Calculated properties

- W-Ta-Mo compound W12TaMo (space group #2): PBE (remark: doubtful: it includes the strain energy of another functional's geometry) energy of mixing from W6Mo and W6Ta in the C2/m structure -10.66 meV/atom